First-principles data

potassium scandium telluride KScTe2 (R-3m)
functional: DFT-LDA
volume: 30.2 Å³/atom

strontium bismuth sulfide SrBi2S4 (R3m), R3m ordering, 20% unlike pairs
functional: rev-vdW-DF2
volume: 26.1 Å³/atom